First-principles data

Crystal & Space group & Theory & Result \\
\hline
rhombohedral CaHgCl$_2$ (calcium mercury chloride) & No. 166 & r2SCAN+rVV10 & theoretical minimum vertical gap between the valence and conduction bands 3.57 eV; theoretical band-gap energy (incl. SOC) 3.17 eV \\
C15H9NO6 & P-1 & r2SCAN+rVV10 & theoretical minimum vertical gap between the valence and conduction bands 1.84 eV \\
trigonal Y$_2$GeBr$_2$ & No. 164 & HSE06 hybrid DFT & theoretical minimum vertical gap between the valence and conduction bands 0.97 eV; theoretical band-gap energy (incl. SOC) 0.43 eV \\
Sr2BiSbO6 & P21/c & HSE06 hybrid DFT & theoretical minimum vertical gap between the valence and conduction bands 3.98 eV; theoretical band-gap energy (incl. SOC) 2.80 eV; theoretical min. direct gap (incl. SOC) 3.39 eV \\